{"compound": "SiH3CH3_ads → SiH2CH3_ads + H_ads step on the Ru/Si-terminated surface of CsCl-type RuSi(110)", "method": "harmonic transition-state theory on rev-vdW-DF2", "remark": "this method missed its lab check on barriers; it probably has a faster way to split", "log10 k_fwd (s⁻¹) at 200 °C": 10.0, "log10 k_fwd (s⁻¹) at 300 °C": 10.6, "log10 k_fwd (s⁻¹) at 400 °C": 11.1, "common logarithm of the rate constant of the back reaction in s⁻¹ per site, at 300 °C and unit coverages": 10.3, "log₁₀ of the surface reaction probability per collision from the gas phase at 300 °C": 0.0}
{"compound": "MoO2–acac bond cleavage in MoO2(acac)*, leaving MoO2* and acac*, on Mo(321)", "system": "acac: acetylacetonate", "method": "harmonic transition-state theory on RPBE//rev-vdW-DF2", "remark": "a lower path, on which other bonds change too, may exist; a much lower path may exist", "log10 k_fwd (s⁻¹) at 200 °C": 1.7, "log10 k_fwd (s⁻¹) at 300 °C": 4.0, "log10 k_fwd (s⁻¹) at 400 °C": 5.6, "common logarithm of the rate constant of the back reaction in s⁻¹ per site, at 300 °C and unit coverages": -5.1}